rev-vdW-DF2 gives Ti(CH3CH(CH3)O)2 adsorbed on Si-terminated C54-TiSi2(111) a shortest Ti–Si bond length between adsorbate and surface of 2.59 Å, a shortest bond from adsorbate Ti to surface Ti of 2.90 Å, a shortest O–Si bond length between adsorbate and surface of 1.85 Å, an adsorbate C–C bond length of 1.52 Å, a d_max(Ti-O) within the adsorbate of 2.00 Å and a d_max(C-O) within the adsorbate of 1.46 Å.
rev-vdW-DF2 gives TiBr2(ads) on TiSi(210) (Si-term., b < c < a) a shortest Ti–Si bond length between adsorbate and surface of 2.43 Å, a shortest bond from adsorbate Ti to surface Ti of 2.87 Å, a shortest Br–Ti bond length between adsorbate and surface of 2.69 Å and a d_max(Ti-Br) within the adsorbate of 2.47 Å.